Calculated properties

Formula; System; Theory; Result
gaseous Sc(SiH3)Br2; -; ωB97X-D3(BJ); μ_tot 0.56 D
isolated Ar⁰–Cu⁰ atom pair; lowest-energy state found, μ > 0 for Cu(δ+) polarity; scalar-relativistic r²SCAN; "dipole moment with the atoms 1.8 Å apart -2.89 D; dipole moment with the atoms 2 Å apart -2.73 D; dipole moment with the atoms 2.2 Å apart -2.39 D; dipole moment with the atoms 2.4 Å apart -1.96 D; dipole moment with the atoms 2.6 Å apart -1.53 D; dipole moment with the atoms 2.8 Å apart -1.15 D"